Simulation summary

Q: What does r2SCAN, with independent particles give for LaMgAg (space group P-62m)?
A: The extinction coefficient k of the film at 248 nm is 1.62 and the 248 nm refractive index (RI) of the film is 1.51.

Task: estimate the r2SCAN+U with the gap of HSE06, with independent particles result for cubic perovskite strontium titanate.
Answer: extinction coefficient k of the film at 248 nm 0.80 and 248 nm refractive index (RI) of the film 2.88

Q: What does r2SCAN with the gap of HSE06, with independent particles give for SnS2 (tin disulfide) (space group Fd-3m, No. 227)?
A: The extinction coefficient k of the film at 248 nm is 1.21 and the 248 nm refractive index (RI) of the film is 3.60.

Task: estimate the r2SCAN+U with the gap of HSE06, with independent particles result for Ni6GeO8 (space group Fm-3m, No. 225).
Answer: extinction coefficient k of the film at 248 nm 0.28 and 248 nm refractive index (RI) of the film 3.00

Task: estimate the r2SCAN, with independent particles result for LaTa4O12 (space group Im-3m, No. 229).
Answer: extinction coefficient k of the film at 248 nm 0.91 and 248 nm refractive index (RI) of the film 2.50

Q: What does r2SCAN with the gap of HSE06, with independent particles give for Sr2ZnIrO6 (space group I4/m, No. 87)?
A: The extinction coefficient k of the film at 248 nm is 0.43 and the 248 nm refractive index (RI) of the film is 1.78.

Q: What does r2SCAN+U with the gap of HSE06, with independent particles give for RbMoO(PO4)Cl (space group P4/nmm)?
A: The extinction coefficient k of the film at 248 nm is 0.28 and the 248 nm refractive index (RI) of the film is 1.98.

Task: estimate the r2SCAN with the gap of HSE06, with independent particles result for NdNiBi (space group F-43m).
Answer: extinction coefficient k of the film at 248 nm 2.85 and 248 nm refractive index (RI) of the film 2.50

Q: What does r2SCAN+rVV10, with independent particles give for SrHg2Sn2 (space group C2/m)?
A: The extinction coefficient k of the film at 248 nm is 2.34 and the 248 nm refractive index (RI) of the film is 0.92.

Task: estimate the r2SCAN with the gap of HSE06, with independent particles result for Ba3Ir2O9 (space group R-3c, No. 167).
Answer: extinction coefficient k of the film at 248 nm 0.52 and 248 nm refractive index (RI) of the film 1.87

Task: estimate the r2SCAN, with independent particles result for TaCoB2 (space group Pnma).
Answer: extinction coefficient k of the film at 248 nm 2.21 and 248 nm refractive index (RI) of the film 2.52

Task: estimate the r2SCAN, with independent particles result for ScPt6Sn (space group Fm-3m, No. 225).
Answer: extinction coefficient k of the film at 248 nm 2.36 and 248 nm refractive index (RI) of the film 1.56